Simulation summary

We ran r2SCAN meta-GGA on LaTa7O19 (P-6c2) and found that its mean LO phonon frequency ωLO is 80 meV.
When ZrTa2N (P4/nmm) is calculated with PBEsol + SOC, the ρ (I ∥ a) at room temperature is 26 μΩ-cm and the resistivity parallel to c at room temperature is 53 μΩ-cm.
When Rb2S3 (Cmc2_1) is calculated with r²SCAN and r²SCAN+rVV10 (remark: signs depend on the cell's orientation), the linear electro-optic coefficient r33 is 11.3 pm/V, the linear electro-optic coefficient r51 is 7.89 pm/V, the linear electro-optic coefficient r13 is 6.30 pm/V, the linear electro-optic coefficient r42 is 1.79 pm/V and the linear electro-optic coefficient r23 is 1.52 pm/V.
We ran r²SCAN + SOC on Ag2BiScS4 (P2/m) (remark: The undoped crystal's own electrons and holes change the coefficient by 10 μV/K or more up to 10¹⁸ per cm³ at 900 K, and the second set's often at heavier doping and lower temperature too. Those values hang on the gap, and on giving electrons and holes the same relaxation time. r2SCAN usually makes a gap too narrow. HSE06 gives these bands a gap of 1.15 eV) and found that its intrinsic Seebeck coefficient at 600 K is 204 μV K⁻¹ and its intrinsic Seebeck coefficient at 900 K is 191 μV K⁻¹.
When PtGe2Te2S2 (C2/m) is calculated with r²SCAN+rVV10, the u_rms(Te) along a at 298 K is 0.085 angstrom, the b-axis RMS displacement of Te at 298 K is 0.076 angstrom, the root mean square atomic displacement (Te, ∥ c, 298 K) is 0.093 angstrom, the u_rms(S) along a at 298 K is 0.128 angstrom, the b-axis RMS displacement of S at 298 K is 0.088 angstrom and the root mean square atomic displacement (S, ∥ c, 298 K) is 0.123 angstrom.
We ran r2SCAN meta-GGA on CuMnCr4Se8 (F-43m) and found that its cell volume per atom is 20.8 Å3/atom.
We ran HSE06 + SOC on holes in CaGe3S4 (Cmcm) and found that its Seebeck coefficient S at room temperature and doping concentration 1e+18 cm⁻³ is 320 μV K⁻¹, its Seebeck coefficient S at room temperature and doping concentration 1e+19 cm⁻³ is 137 μV K⁻¹ and its Seebeck coefficient S at room temperature and doping concentration 1e+20 cm⁻³ is 35 μV K⁻¹.
When Na3Ca3GaP4 (P6_3mc) is calculated with r2SCAN meta-GGA, the highest thickness-shear piezoelectric coupling K² is 2.7 %, the largest thin-film piezoelectric coefficient e31,f is 0.45 C/m² and the energy-harvesting figure of merit FOM_max is 1.4 GPa.